Computed values

r2SCAN+rVV10 run on film of cubic ScAl3(100) on monoclinic HfSe3(001) finished: shortest nearest-neighbor distance across the interface = 2.65 Å, interface dipole (ID) = -1.13 eV
r2SCAN+rVV10 run on film of trigonal ZrTe2(0001) on anti-bixbyite Mg3P2(110) finished: shortest nearest-neighbor distance across the interface = 2.77 Å, interface dipole (ID) = 0.358 eV
r2SCAN+rVV10 run on film of hexagonal Ti2GaC(0001) on hexagonal MgTe(11-20) finished: shortest nearest-neighbor distance across the interface = 2.75 Å, interface dipole (ID) = 0.806 eV
r2SCAN+rVV10 run on film of tetragonal Sn(101) on cubic HfB12(110) finished: interfacial work of separation = 2.02 J/m2, shortest nearest-neighbor distance across the interface = 2.32 Å, ΔΦ (film relative to the substrate) = -0.0231 eV